Simulation summary

| formula | space group | experiment | functional | heat of formation [eV per atom] |
|---|---|---|---|---|
| Fe5Ge2 | C2/m, monoclinic | - | r²SCAN | 0.0 |
| ScZn3 | P6_3/mmc, hexagonal | - | r2SCAN+rVV10 | -0.3 |
| Ge2MoO6 | C2/c, monoclinic | - | r2SCAN+U | -1.9 |
| Co8Pt3 | C2/m, monoclinic | - | r²SCAN | -0.1 |
| PuSn3 | Pm-3m, cubic | - | r²SCAN | -0.4 |
| Na5GaGe2 | P2_1/m, monoclinic | - | r²SCAN | -0.2 |
| TiNb2C3 | C2/m, monoclinic | - | r²SCAN | -0.8 |
| Co10RuB3 | Fm-3m, cubic | - | r²SCAN | 0.0 |
| CaTi2SnO6 | Amm2, orthorhombic | - | HSE | -2.8 |
| Ag2F3 | R-3c, rhombohedral | - | r²SCAN | -1.2 |
| TiV2O7 | Pa-3, cubic | - | HSE | -2.7 |
| Ti5ON4 | Immm, orthorhombic | - | r²SCAN | -2.1 |
| HfTi2N2 | R-3m, rhombohedral | - | r²SCAN | -1.6 |
| pilsenite (Bi4Te3) | - | - | optB88-vdW | -0.2 |
| Ni9O10 | P-1, triclinic | - | r²SCAN | -1.1 |
| CuAsTe | Pnma, orthorhombic | - | r²SCAN | -0.1 |
| wurtzite manganese monoxide | P6_3mc, hexagonal | MnO (cubic, Fm-3m): formation enthalpy -385 kJ/mol, or -2 eV/atom (298 K) | r2SCAN+U | -2.0 |
| zinc pyroarsenate (Zn2As2O7) | C2/m, monoclinic | - | r²SCAN | -1.5 |
| TiW3N4 | Pm-3m, cubic | - | r²SCAN | -0.3 |
| KNa4Cl5 | R-3m, rhombohedral | - | r2SCAN+rVV10 | -2.2 |
| MgNi3Si2 | P6_3/mmc, hexagonal | - | r²SCAN | -0.5 |
| BaSi2-type barium digermanide | - | - | r2SCAN+rVV10 | -0.6 |
| chalcopyrite copper aluminium diselenide | - | - | r²SCAN | -0.8 |
| Ca4YSe5 | R-3m, rhombohedral | - | r²SCAN | -2.3 |